We ran HLE17 on NaRhS2 in R-3m and found that its electron effective mass is 0.47 m_e.
We ran LDA on K2IrBr6 in Fm-3m and found that its density of states within about 0.2 eV of the Fermi level is 0.858 states/eV per atom.
When NaIn2Br3 in Immm is calculated with SevenNet-0 (machine-learned potential), the formation energy is -1.06 eV/atom.
We ran LDA on HgCd5Se3Te3 in Pm (remark: doubtful: it includes the strain energy of another functional's geometry) and found that its formation energy is -0.35 eV/atom.
When ZnAl2GeO6 in P4/mmm is calculated with r²SCAN, the density of states within about 0.2 eV of the Fermi level is 0.159 states/eV per atom.
We ran mBEEF on CaLaSn4 in F-43m and found that its computed band gap is 0.00 eV.
We ran HSE on Zr3AlO in Cmcm and found that its density of states within about 0.2 eV of the Fermi level is 0.416 states/eV per atom.
We ran r²SCAN on Y3AlN in Pm-3m (remark: without LO-TO splitting) and found that its highest zone-center phonon is 426 cm-1.